We ran DFT-HSE06 on a neutral Ti antisite on the Al site in Ti2Al (space group P63/mmc) (36-atom cell) and found that its density of states within about 0.4 eV of the Fermi energy is 0.703 states/eV per atom.